DFT results

At the r2SCAN level, the (001) surface of Lu2ZrO5 (Cmcm) (16.1 Å film) shows an electron affinity χ of 1.07 eV.
At the LDA level, a neutral Se vacancy (site 4 of 5) in a sheet of TiSn4S5Se5 (30-atom cell) shows an electron affinity χ of 5.75 eV.
At the r2SCAN+D3(BJ) level, the HfSnGe2O8 (100) surface (Imm2) (9.8 Å thick layer) shows an electron affinity χ of 5.77 eV.
At the r2SCAN+D3(BJ)-ATM+SOC level, a sheet of SnTeS4 (C2/m) (1 layer) shows an electron affinity χ of 5.07 eV.
According to HSE12s, substitutional hafnium on the zirconium site in a sheet of ordered Zr0.5Ti0.5S2 (1 out of 6) has an electron affinity χ of 5.47 eV.
At the HSE06@PBE level, a nanosheet of aluminum monotelluride (C2/m) (1 layer thick) shows an electron affinity χ of 2.85 eV.
At the r2SCAN+SOC level, the BaRuIrGe2 (100) surface (I-4m2) (8.5 Å thick layer) shows an electron affinity χ of 3.80 eV.
At the PBEsol level, the Ba2ZnBi2 (100) surface (Cmc2_1) (7.3 Å thick layer) shows an electron affinity χ of 3.08 eV.
At the PBEsol level, the CaLa2ZrO6 (11-20) surface (R-3) (11.9 Å thick layer) shows an electron affinity χ of 1.85 eV.
According to r2SCAN, the (100) surface of Pb5S3SeTe (Imm2) (4.3 Å film) has an electron affinity χ of 3.16 eV.
At the MS2 level, a nanosheet of ordered GeSe0.5Te0.5 (Pmc2_1) (number of layers: 2) (remark: doubtful) shows an electron affinity χ of 3.62 eV.
At the PBEsol level, the KCuTe (11-20) surface (P-6m2) (15.4 Å thick layer) shows an electron affinity χ of 2.68 eV.
According to HISS, the (001) surface of clinopyroxene CaZnGe2O6 (C2/c) (10.5 Å film) has an electron affinity χ of 2.71 eV.
According to PBEsol, a (11-20)-cut slab of InAl2NAs2 (~8 Å thick, indexed on the ordered crystal's axes) has an electron affinity χ of 4.44 eV.
According to MVS, the In2HfO5 (001) surface (Cmcm) (5.4 Å thick layer) has an electron affinity χ of 3.03 eV.
At the HSE06 level, the (100) surface of RbMgBi (P4/nmm) (7.4 Å film) shows an electron affinity χ of 2.88 eV.
According to HSE06+D3, a nanosheet of AsSe2 (C2/m) (1 layer thick) has an electron affinity χ of 3.89 eV.
At the N12-SX level, the (11-20) surface of Cd2Zn2S3Te (R3m) (6.1 Å film) shows an electron affinity χ of 3.29 eV.
At the r2SCAN+rVV10 level, the strontium metatantalate (11-20) surface (P-31m) (10.6 Å thick layer) shows an electron affinity χ of 3.34 eV.
According to r2SCAN, a nanosheet of B2S2O9 has an electron affinity χ of 2.27 eV.
According to r2SCAN+rVV10, the MgY2GeO6 (11-20) surface (R-3) (10.8 Å thick layer) has an electron affinity χ of 2.65 eV.
According to PBEsol, the (100) surface of Rb2AgPS4 (P-1) (11.5 Å film) has an electron affinity χ of 1.93 eV.
According to OFR2, the Na3Ca2BiO6 (001) surface (Fddd) (10.0 Å thick layer) has an electron affinity χ of 2.24 eV.
According to SCAN+rVV10, a (100)-cut slab of Fr2SnI4 (thickness: approx. 12 Å, indexing: ordered cell, substitution: Cl for outermost I) has an electron affinity χ of 3.06 eV.
At the LDA level, the (001) surface of Cs2IrOCl5 (Cmcm) (12.9 Å film) shows an electron affinity χ of 5.23 eV.
At the PBEsol level, the KRhSe2 (11-20) surface (P-3m1) (9.6 Å thick layer) shows an electron affinity χ of 3.50 eV.
According to r2SCAN, the Ba3In2As4 (110) surface (C2/m) (12.5 Å thick layer) has an electron affinity χ of 2.82 eV.
At the HSE06 level, the ordered AlAs0.6Sb0.4 (010) surface (Cm) (6.2 Å thick layer) shows an electron affinity χ of 4.85 eV.
At the PBEsol level, the Ga2AlSb3 (10-10) surface (P6_3mc) (7.5 Å thick layer) shows an electron affinity χ of 4.08 eV.
According to PBEsol, the PbF3 (001) surface (Fm-3m) (13.5 Å thick layer) has an electron affinity χ of 6.56 eV.
At the r2SCAN level, the (010) surface of BaBi2O6 (Fddd) (4.0 Å film) shows an electron affinity χ of 5.10 eV.
According to PBEsol, a nanosheet of NaAlP2Se6 has an electron affinity χ of 3.88 eV.